Within RPBE, Mn5Si3-type pentatitanium trisilicide is found to have a net magnetic moment μ of 0.00 μB/atom.
CsCl-type TiCo was studied in HSE06+D3, where its net magnetic moment μ equals 0.43 μB/atom.
Within vdW-DF-cx, half-Heusler MnNiSb (space group F-43m, no. 216) is found to have a net magnetic moment μ of 1.33 μB/atom. As measured, MnNiSb (F-43m) has a saturation moment per atom of 1.3 μB (C1b).
Co2TiSi (space group Fm-3m) was studied in rVV10, where its net magnetic moment μ equals 0.50 μB/atom. Experimentally, it has a saturation moment per atom of 0.49 μB (L2_1).
Within rev-vdW-DF2, titanium oxybromide (space group Pmmn, no. 59) is found to have a net magnetic moment μ of 0.00 μB/atom.
Within HSEsol, L21 Ni2TiGa is found to have a net magnetic moment μ of 0.17 μB/atom.
Within vdW-DF-cx, YbAgGe (space group P-62m, no. 189) is found to have a net magnetic moment μ of 0.00 μB/atom.
Li2EuGeS4 (space group I-42m, no. 121) was studied in RPBE, where its net magnetic moment μ equals 0.88 μB/atom.
Within AM05, CsCeCdSe3 (space group Cmcm, no. 63) is found to have a net magnetic moment μ of 0.17 μB/atom.
Within DFT-PBEsol, VAu2 (space group Cmcm) (remark: in its own antiferromagnetic order) is found to have a net magnetic moment μ of 0.00 μB/atom.
Within r²SCAN+rVV10, Sc2Al (space group P63/mmc, no. 194) is found to have a net magnetic moment μ of 0.26 μB/atom.
spinel zinc manganite was studied in SCAN (remark: in its own antiferromagnetic order), where its net magnetic moment μ equals 0.00 μB/atom.